{"formula": "LaTiPd2Zn", "sg": "#119", "xc": "r2SCAN+rVV10", "formation energy [eV/atom]": -0.56}
{"formula": "BaCaBiH", "sg": "#187", "xc": "LDA", "formation energy [eV/atom]": -0.85}
{"formula": "V5Zn", "sg": "#65", "xc": "HSE", "remark": "doubtful: it includes the strain energy of another functional's geometry", "formation energy [eV/atom]": -0.01}
{"formula": "In3Al2P2Sb3", "sg": "#160", "xc": "r²SCAN", "formation energy [eV/atom]": -0.26}
{"formula": "Na2HfWO6", "sg": "R-3", "xc": "r²SCAN", "formation energy [eV/atom]": -2.74}
{"formula": "MgHg2Zn2Te5", "sg": "#160", "xc": "LDA", "remark": "doubtful: it includes the strain energy of another functional's geometry", "formation energy [eV/atom]": -0.34}
{"formula": "SrCu3S3O", "sg": "#6", "xc": "GGA-PBEsol", "formation energy [eV/atom]": -0.66}
{"formula": "HfZr2Co3Ni3Ga3", "sg": "#44", "xc": "GGA-PBEsol", "formation energy [eV/atom]": -0.50}
{"formula": "Cu2MgIn2Se5", "sg": "#8", "xc": "MACE-MPA-0+D3(BJ) (machine-learned potential)", "formation energy [eV/atom]": -0.56}
{"formula": "Ba2P", "sg": "I41/amd", "xc": "GAM", "formation energy [eV/atom]": -0.47}
{"formula": "SnHfGe2O7", "sg": "#5", "xc": "r²SCAN", "formation energy [eV/atom]": -2.21}
{"formula": "YAg2Si2", "sg": "#139", "xc": "WC", "formation energy [eV/atom]": -0.47}
{"formula": "Cs2AgGaCl6", "sg": "#225", "xc": "BEEF-vdW", "formation energy [eV/atom]": -1.51}
{"formula": "Sb2CrO2Se3", "sg": "I4/mmm", "xc": "LDA", "remark": "doubtful: it includes the strain energy of another functional's geometry", "formation energy [eV/atom]": -0.68}
{"formula": "BaAgI2Br", "sg": "#5", "xc": "HSE", "formation energy [eV/atom]": -1.51}
{"formula": "CaCuAs", "sg": "P63/mmc", "xc": "r²SCAN", "formation energy [eV/atom]": -0.95}